{"formula": "K2HfCl2I4", "sg": "C2/m", "xc": "r²SCAN", "remark": "doubtful", "mean electron mass [electron masses]": 1.22}
{"formula": "tetragonal CdGeBi2", "sg": "I-42d", "case": "on the lattice of CdPbBi2", "xc": "GGA-PBEsol", "lowest optical phonon at the zone centre (negative if imaginary) [cm⁻¹]": 27.18}
{"formula": "tetragonal ordered Sr1.5Ca0.5Ga", "sg": "P4/mmm", "xc": "r²SCAN", "volume [Å³ per atom]": 35.5}
{"formula": "monoclinic ordered Sn0.25Ge0.375Si0.375", "sg": "Pm", "xc": "HSE", "energy of formation [eV per atom]": 0.10}
{"formula": "rhombohedral WRbF6", "sg": "R-3", "case": "on the lattice of RbCrF6", "xc": "r2SCAN+SOC", "remark": "doubtful: the cells may be in different spin or electronic states, so their differences needn't come from the stated change", "theoretical band gap [eV]": 0.00}
{"formula": "BaCdB2O5", "sg": "C2", "xc": "GGA-PBEsol", "lowest optical phonon at the zone centre (negative if imaginary) [cm⁻¹]": 54.65, "mean electronic relative permittivity": 3.234, "long-wavelength refractive index (mean over directions)": 1.798}
{"formula": "tetragonal AgCu3", "sg": "I4/mmm", "xc": "r2SCAN+rVV10", "density of states within about 0.2 eV of the Fermi level [states/eV per atom]": 0.277, "mean Fermi velocity [10⁵ m/s]": 11.54}
{"formula": "tetragonal AlGaZnO4", "sg": "I-4", "xc": "AFQMC", "cohesive energy [eV/atom]": 5.057}
{"formula": "Cs2ZnCl4", "sg": "I4/mmm", "xc": "BEEF-vdW", "remark": "without LO-TO splitting", "top optical phonon [cm⁻¹]": 210}
{"formula": "orthorhombic Ni8YLaGe2", "sg": "Immm", "xc": "HSE12", "theoretical band gap [eV]": 0.00}
{"formula": "Mo6IrAl", "sg": "Pm-3", "xc": "PET-MAD-S 1.6 (machine-learned potential)", "shear modulus (Hill average) [GPa]": 116.4, "Young's modulus (Hill average) [GPa]": 292.2, "elastic constant C11 [GPa]": 395.8, "elastic constant C12 [GPa]": 100.2, "elastic constant C44 [GPa]": 99.22, "Poisson's ratio (Hill average)": 0.255}
{"formula": "trigonal In3Pd2", "sg": "P-3m1", "case": "-1.6% biaxial strain in the (0001) plane", "xc": "HSE", "theoretical band gap [eV]": 0.00}